According to ωB97M-V//PBE0-D3(BJ), the gas-phase reaction SiF4 + H2S → SiF3(SH) + HF (remark: not checked against measurements; the barrier from the reactants' complex may be much higher) has a Δ‡H (one step, 298 K, from separated reactants) of 165.1 kJ/mol, an activation Gibbs energy ΔG‡ at 298 K and 1 bar for a single step, with separated reactants as the zero of energy of 205 kJ/mol, an activation Gibbs energy ΔG‡ at 500 K and 1 bar for a single step, with separated reactants as the zero of energy of 233 kJ/mol and an activation Gibbs energy ΔG‡ at 700 K and 1 bar for a single step, with separated reactants as the zero of energy of 260 kJ/mol.

At the DFT (PBEsol) level, the band of the bend of GeH bonded to two Ge (the lower in wavenumber of 2 such; one mode per cell) at the reacting site after the step GeH3* → GeH* + H2(g) (at the two atoms of one dimer (Ge-GeH3 and Ge-H)) on Ge (001) (2×1 phase, H-capped elsewhere) (supercell cross-section 2.6 nm²) (remark: the product may have lower forms) shows a harm. freq. of 448 cm⁻¹.

According to r2SCAN+rVV10 with PBEsol's Born charges and ε∞, perovskite SrHfO3 with 1 Ga for Hf and 1 interstitial H in 8 formula units (lowest arrangement found, stress-free, space group P1, pseudocubic axes a ≤ b ≤ c, single domain at 0 K and fixed strain) (remark: this method missed its lab check) has a mean static dielectric constant ε_0 of 26.7, a total (electronic + ionic) dielectric constant along a of 25.1, a static ε_r along b of 26.0 and a static dielectric constant along c of 28.8.

According to DFT (PBEsol), polar orthorhombic HfO2 (space group Pca2₁) ((101) film, +1% biaxial strain, homogeneous switching with exchange of the polar and spacer layers) (remark: not checked against measurements) has a transition-state energy for polarization switching, relative to the initial polar state of 76.8 meV per formula unit and a spontaneous polarization P_s (half the switched charge along c) of 52.1 μC cm⁻².

According to HSE06-D3(BJ)//r2SCAN+rVV10 with a CCSD(T) cluster correction, the reaction O-SiH2(NEt2)* + NH2 → O-SiH(NEt2)* + NH3 (hydrogen abstraction by a radical; following O-H* + SiH2(NEt2)2 → O-SiH2(NEt2)* + HNEt2; the grafted Si is bonded to one O of the surface) on (101) surface of α-cristobalite SiO2 with 4.9 Q³ silanols per nm² (slab area 1.63 nm² per cell) (remark: not checked against measurements; depends by tenths of an eV on whether the radical is hydrogen-bonded; depends on whether the radical takes a hydrogen bond) has an activation energy from the adsorbed state of 0.29 eV, a barrier height measured from the separated reactants of -0.06 eV, an E_a,rev (from adsorbed products) of 1.13 eV and an overall barrier for reaction and desorption, taken as the largest uphill energy difference from any earlier to any later state of 0.53 eV.

According to LAK on r2SCAN geometries, an O atom (bonded to 2 In and 2 Zn; 2.93 Å from the defect) at an O vacancy (charge 0; the missing O was bonded to 4 In; nearest metals In at 1.7 Å, In at 2.1 Å, In at 2.2 Å, In at 2.4 Å and Ga at 3.4 Å) in amorphous In-Ga-Zn oxide (In:Ga:Zn = 3:1:2) (remark: such values missed their lab check; a learned potential made the glass; includes a lasting rearrangement of the glass) has a ¹⁷O quadrupole coupling constant (C_Q) of -2.16 MHz.

At the harmonic transition-state theory on RPBE//rev-vdW-DF2 level, Cl loss from SiHCl2* to give SiHCl* and Cl* on the Si-terminated (210) facet of TiSi (axis convention b < c < a) shows a log₁₀ of the forward rate constant k_f (s⁻¹) at 200 °C of 11.3, a log₁₀ of the forward rate constant k_f (s⁻¹) at 300 °C of 11.6, a log₁₀ of the forward rate constant k_f (s⁻¹) at 400 °C of 11.8 and a log10(k_rev/s⁻¹) at 300 °C, per site at unit coverages of 9.9.

At the r2SCAN+rVV10//rev-vdW-DF2 level, Al(CH2CHCH2)(C2H5)2 on the Al/Co-terminated (110) surface of CoAl (remark: the same calculation in rev-vdW-DF2 missed its lab check; a bond is so stretched that an adsorbate may be little more than its pieces; the slab's lower magnetic state isn't used) shows an E_ad (negative = bound) of -3.08 eV and an energy of formation from Al(s), CH4(g) and H2(g) of 3.71 eV.

According to ωB97M-V//r2SCAN+rVV10, the reaction InCl3* + NMe3(g) → InCl3(NMe3)* at a top In atom (originally bonded to 5 O) on bare bixbyite In2O3(111) (1.78 nm² cell) (remark: not checked against measurements; a state may be metastable; the last uptake includes an O atom's return to its site) has an energy change on ligand uptake of -0.92 eV.

According to rev-vdW-DF2, gaseous Zr(C17H29)(C7H7) (C17H29 has SMILES CC(C)c1c[c-](C(C)C)c(C(C)C)c1C(C)C, C7H7 has SMILES C1=CC=C[CH-]C=C1) (from the crystal with space group P21/c, 4 formula units per primitive cell) has a permanent dipole moment of 2.92 D and a mean bond length ⟨d(Zr–C)⟩ of 2.425 angstrom.

At the harmonic transition-state theory on optB88-vdW//rev-vdW-DF2 level, SiFI2_ad → SiFI_ad + I_ad on δ-Ni2Si (100) (Ni-terminated, axes b < a < c) (remark: the same calculation in rev-vdW-DF2 missed its lab check on barriers; an adsorbate has partly split; no saddle, as the path falls straight to the products) shows a log10(k_rev/s⁻¹) at 300 °C, per site at unit coverages of 6.6.

At the r2SCAN on PBEsol geometries level, silicon atoms randomly occupying molybdenum lattice sites in molybdenum (Im-3m, No. 229) (N_defects/N_sites = 3.0/100) shows an approximate relative contribution of molybdenum to the PDOS at E_F of 100 % and an approximate relative contribution of silicon to the PDOS at E_F of 0.0 %.